{"formula": "Hf_Ru in a-Ru80P20", "case": "mean of the per-site values", "xc": "PBEsol on r²SCAN geometries", "remark": "not checked against measurements; a learned potential made the glass; sites were chosen for an easy hop of the host's atom", "vacancy binding energy, Eb, with a neighbouring Ru vacancy (positive if attractive) [eV]": 0.34}
{"formula": "W_Ru in a-Ru46W28N26", "case": "mean of the per-site values", "xc": "PBEsol on r²SCAN geometries", "remark": "not checked against measurements; a learned potential made the glass; only 1 site gave a value; sites were chosen for an easy hop of the host's atom", "vacancy binding energy, Eb, with a neighbouring Ru vacancy (positive if attractive) [eV]": 0.01, "vacancy-mechanism activation energy referenced to Ru self-diffusion, ΔEm − Eb with Eb positive for attraction [eV]": -0.45}